Computed values

HNMe2 adsorbed on bare Ni(111), coverage 1.20 per nm², intact
functional: vdW-DF2
remark: the same calculation in r2SCAN+rVV10 missed its lab check
adsorption energy (negative if bound): -0.90 eV

Al in the Σ11 (332) symmetric grain boundary with a [1-10] tilt axis in bcc Mo, Mo-site substitution, solute areal density 4.3 nm⁻²
functional: LAK + Landauer transport
remark: the same calculation in r2SCAN missed its lab check on pure metals' clean boundaries; may not be converged
specific resistance added to the clean boundary's: -0.032 fΩ m²
specific resistance: 0.925 fΩ m²
mean electron reflection probability: 51.7 %
Landauer conductance per area: 0.5586 ×10¹⁵ S/m²

180° wall between polar domains on the (10-10) plane of wurtzite Al0.583Mg0.278Ta0.139N, zigzag inversion domain boundary (IDB*), single random configuration of 216 sites
functional: LDA on r2SCAN+rVV10 geometries
remark: not checked against measurements; the walls aren't all flat
wall energy: 180 mJ/m²
mean barrier for the wall to move one step, held flat: 258 mJ/m²

slab model of the orthorhombic Pca21 HfO2 (100) surface (free-standing, 6 cation layers), bare 2×1 slab, polar axis along c
functional: HSE06 on r2SCAN+rVV10 geometries
remark: not checked against measurements
surface energy (mean of both faces): 1.52 J/m²
energy relative to the bulk monoclinic (P21/c) phase: 473.0 meV per cation
energy of the crystal that it was cut from relative to the bulk monoclinic (P21/c) phase: 72.4 meV per cation
magnitude of the difference between its faces' vacuum levels: 0.00 eV